Sr$_3$ZrTiRuO$_9$ (P3m1)
functional: MACE-MPA-0 (machine-learned potential)
bulk modulus K: 151 GPa

AlIn$_7$Te$_2$Se$_3$S$_3$ (P3m1)
functional: MACE-MPA-0+D3(BJ) (machine-learned potential)
ΔH$_f$: -0.48 eV per atom

Be$_2$SiGeAs$_4$ (I-4), substitutional Al on the Si site (AlSi), 1 out of 5
functional: GGA-PBE
a-axis lattice constant: 5.417 Å
lattice parameter c: 10.86 Å
average of the 4 shortest interatomic distances from the doping site: 2.455 Å
volumetric strain based on volume per atom: 0.394 %

NiAs-type IrSn
functional: SevenNet-0 (machine-learned potential)
ΔH$_f$: -0.24 eV per atom

MgZnO$_2$ (C2/m)
functional: GGA-PBEsol
a-axis lattice constant: 9.957 Å
b-axis lattice constant: 3.003 Å
lattice parameter c: 5.187 Å
mass density: 5.292 g/cm^3
average nearest-neighbor distance: 2.109 Å
conventional unit cell angle β: 100.0 °

NiFe, slab model of the (101) surface, ~10 Å slab cut parallel to {111} of the cubic parent structure, with Al occupying the outermost Fe sites
functional: GGA-PBE
net magnetic moment μ: 0.98 μB/atom

RuIrPtNiAl$_4$ (Pmmm), substitutional Zn on the Pt site (ZnPt), 1 out of 4
functional: GGA-PBEsol
substitution energy E$_{sub}$: 2.02 eV

WMo (Cmmm), (010) surface, 6.7 Å film
functional: GGA-PBE
work function: 4.76 eV

ZrCoH$_3$ (Cmcm), (100) surface plane, d$_{slab}$ = 3.5 Å
functional: GGA-PBEsol
net magnetic moment μ: 0.23 μB/atom

Ba$_5$Si$_3$ (P4/ncc), substitutional Sr on the Ba site (SrBa) (13-fold site), 1 out of 20
functional: GGA-PBE
electronic density of states near the Fermi level (within about 0.4 eV): 0.634 states/eV per atom

zircon-type HfSiO$_4$, (110) surface plane, d$_{slab}$ = 9.3 Å
functional: GGA-PBEsol
EA: 3.49 eV

Ti4PtNi3Si4 (Pm)
functional: GGA-PBEsol
electronic density of states near the Fermi level (within about 0.4 eV): 0.507 states/eV per atom

YSc$_7$N$_8$ (R-3m)
functional: MACE-MPA-0 (machine-learned potential)
ΔH$_f$: -1.91 eV per atom

RhCo (P-6m2), (11-20) surface plane, d$_{slab}$ = 3.9 Å
functional: GGA-PBEsol
average nearest-neighbor distance: 2.376 Å
vertical distance between the film's topmost and bottommost nuclei: 2.549 Å
separation of the closest pair of atoms: 2.211 Å

SnGeSi$_4$O$_{12}$ (C2)
functional: MS2
remark: doubtful: it includes the strain energy of another functional's geometry
ΔH$_f$: -2.45 eV per atom

NiCrO$_4$ (C2/m), freestanding sheet, 2-layer slab
functional: PBE+D3(BJ)
cleaving energy: 0.34 J/m^2

Li2MgMn3O8 (R-3m), neutral Mn vacancy, 28-atom cell
functional: GGA-PBE
average displacement of first-nearest-neighbor atoms away from the defect site: 0.185 Å
largest displacement magnitude among host-lattice atoms: 0.277 Å

MnO, (110) film, about 9 Å thick, with Co for the outermost Mn
functional: GGA-PBE
work function: 4.11 eV

B1 NaH, (001) surface plane, d$_{slab}$ = 16.8 Å
functional: GGA-PBE
EA: 0.84 eV

CoAl (C2/m), (001) surface plane, d$_{slab}$ = 15.5 Å
functional: DFT-LDA
remark: doubtful
work function: 4.56 eV

ilmenite-type MgGeO$_3$
functional: r2SCAN meta-GGA
ΔH$_f$: -2.40 eV per atom
lab value: MgGeO3 (phase not stated): formation enthalpy -1208.3 kJ/mol (298 K)

KNa$_2$AsO$_4$ (I-42m), (100) surface plane, d$_{slab}$ = 8.6 Å
functional: GGA-PBEsol
ionization potential: 6.26 eV

SnWO$_5$ (Pm), substitutional vanadium on the W site (site 1 of 2), 1 out of 4
functional: vdW-DF-cx
remark: doubtful: it includes the strain energy of another functional's geometry
substitution energy E$_{sub}$: 0.88 eV

cubic EuF$_2$
functional: GGA-PBEsol
ΔH$_f$: -3.79 eV per atom
lab value: formation enthalpy -1188 kJ/mol, or -4.104 eV/atom

HfS2, neutral S vacancy in a sheet, 36-atom cell
functional: GGA-PBE
work function: 4.89 eV

Hf$_4$ZrSe$_{10}$ (C2/m), freestanding sheet, 1L
functional: r²SCAN+D3(BJ)
ΔH$_f$: -1.48 eV per atom

InGaAl2P4 (Cm), (010) surface, 7.9 Å film
functional: HSE06@PBE
EA: 3.92 eV

TaNb$_5$Sb$_6$ (Cm)
functional: r2SCAN meta-GGA
calculated E$_{gap}$ (HOMO-LUMO): 0.000 eV

GeSi$_3$O$_8$ (P2/m), substitutional N on the O site (NO) (site 4 of 4), doped with 6.25% nitrogen
functional: GGA-PBE
total magnetic moment per cell: 1 Bohr magnetons
largest atomic spin magnetic moment: 0.546 Bohr magnetons

w-AlN, (10-10) surface plane, d$_{slab}$ = 13.5 Å
functional: GGA-PBEsol
ionization potential: 5.70 eV
lab value: AlN (P63mc): ionisation energy 9.5 eV (air-exposed epitaxial film, unchanged after sputter and anneal, synchrotron ARUPS)

TaZrTeS$_3$ (Pm)
functional: PBE+D3(BJ)
electronic density of states near the Fermi level (within about 0.4 eV): 0.400 states/eV per atom
alloy formation enthalpy from the P2/m parent compounds TaZrS$_4$ and TaZrTe$_4$: 8.962 meV per atom

Ni$_2$B (I4/mcm), (101) surface plane, d$_{slab}$ = 4.8 Å
functional: PET-OMat-S (machine-learned potential)
surface energy: 2.25 J/m^2